First-principles data

crystal  case  functional  remark  (+3/0) charge transition level above the VBM of amorphous InGaZn4O7 [eV]  thermodynamic transition level (+3/0), energy below the conduction band minimum of amorphous InGaZn4O7 [eV]  (+3/0) charge transition level above the VBM of amorphous Al2O3 [eV]  thermodynamic transition level (+3/0), energy below the conduction band minimum of amorphous Al2O3 [eV]
interstitial F near the interface of amorphous Al2O3 on amorphous InGaZn4O7  0.3 Å into the amorphous Al2O3 from interface 1, bonded to 2 Al at charge +3, bonded to 1 Al + 1 Zn at charge -1  HSE06  one site in one model; a metastable level; the glass itself may hold the carrier; includes a wider rearrangement of the stack; involves a charge at which the stack's own anions bond to each other; the defect moves or rebonds away from this site; not converged with the cell's size; its depth differs with its charge; this method missed its lab check  0.96  1.51  0.83  4.61